Simulation summary

r²SCAN gives Fe6AlSn in P4/mmm a volume-normalized absorption cross section of a small nanosphere in water (400–700 nm) of 18 μm²/μm³ and a volume-normalized absorption cross section of a small nanosphere in water (700–1350 nm) of 6.4 μm²/μm³. r²SCAN predicts that Y$_{10}$In$_{3}$As$_{3}$ in #189 has a mean net atomic charge of Y from Bader analysis of 1.37 e, a mean net atomic charge of In from Bader analysis of -2.35 e and a mean net atomic charge of As from Bader analysis of -2.07 e.